PBEsol on HSE06 geometries predicts that Pt in an interstitial position in GaN (charge +3, spin 1/2, about C1 symmetry, nucleus: Ga with 4 N at 1.82 to 2.08 Å and 1 Pt at 2.40 Å, 2.4 Å from the atom with the most spin) (remark: this charge is never the stable one; the isotropic part lacks core polarization) has an A_iso(⁶⁹Ga) of -23.2 MHz and a b(⁶⁹Ga) (axial hf term, A∥ = a + 2b) of 1.11 MHz.